[CHGNet 0.3.0 (machine-learned potential)] rock-salt ZnO: frequency of the highest optical mode at Γ in the computed cell = 436.6 cm^-1
[MACE-MPA-0 (machine-learned potential)] Fe [I4/mmm], under biaxial strain of +1.6% in the (001) plane: frequency of the highest optical mode at Γ in the computed cell = 113.3 cm^-1